DFT results

With HSE06-D3(BJ)//r2SCAN+rVV10, we obtain for the etch step (*O)3Si(NH2) + HF(g) → (*O)2SiF(NH2) + *OH (HF breaking the Si-O back bond, with a neighbouring group of the surface as the proton's relay) on α-cristobalite SiO2(101) with 4.9 NH2 per nm² (1.63 nm² cell) (remark: not checked against measurements; the surface is metastable, as it has a lower form) an initial-state adsorption energy Ead (negative for binding) of -0.69 eV, a product energy minus the sum of the isolated reactant energies of -0.16 eV and a net energy change from non-interacting reactants to product at the preferred site among those tested of -0.42 eV.